| formula | symmetry | case | functional | remark | result |
|---|---|---|---|---|---|
| amorphous In-Ga-Zn-O (In:Ga:Zn = 10:1:1) | - | In atom (bonded to 6 O at 2.01 to 2.56 Å), defect-free quenched configuration #7 | HSE06 on r2SCAN geometries | such values missed their lab check, which had only other elements; a learned potential made the glass | ¹¹⁵In NQCC (C_Q) -357 MHz |
| NbB2 | P6/mmm, no. 191 | F_i migration, slowest direction, parallel to [001] | RPBE + harmonic transition-state theory on rescaled r2SCAN geometries and vibrations | not checked against measurements; the real crystal is probably full of vacancies, unlike this ideal one; most of the impurity would be trapped at vacancies, so a measured diffusivity would be lower | log10 of the diffusion coefficient in m²/s at 100 °C -18.2; log10 of the diffusion coefficient in m²/s at 400 °C -12.6; log10 of the diffusion coefficient in m²/s at 800 °C -10.0; apparent activation energy of the diffusion coefficient at 400 °C 0.93 eV; log10 of the diffusion pre-exponential factor D0 (m²/s) at 400 °C -5.7 |
| ZnO | P63mc | Na on Zn's site at the perfect basal screw dislocation, Burgers vector 1/3⟨11-20⟩, line along ⟨11-20⟩, core structure: shuffle set, in the middle of a six-membered ring, one defect per 12.9 Å of line | HSE06 on r2SCAN geometries | not checked against measurements | most stable charge state at the dislocation core with the Fermi level at mid-gap -1 e; ground-state charge of the defect in bulk material away from the dislocation, EF at the middle of the band gap -1 e |
| bare Rh(111) surface | - | C atom (bonded to 3 H and N; one of 4 alike) of intact adsorbed SiMe2(NMe2)2, 1.01 nm⁻² coverage | r2SCAN ΔSCF on r2SCAN+rVV10 geometries | not checked against measurements | vacuum-referenced C 1s binding-energy shift (work function of the adsorbate-free surface added) vs. gas-phase SiMe2(NMe2)2 (C bonded to 3 H and N) -0.19 eV |